First-principles data

| Formula | Case | Theory | Ground-state QTAIM charge of C [e] | Bader charge of C with the core hole (hole charge included) [e] | CLS_max − CLS_min for C 1s over like atoms (initial state) [eV] |
|---|---|---|---|---|---|
| gaseous tetraethoxohafnium (Hf(OEt)4) | C atom (bonded to 2 H, O and C; one of 4 alike), isolated molecule | r2SCAN on r2SCAN+rVV10 geometries | 0.59 | -0.54 | 0.12 |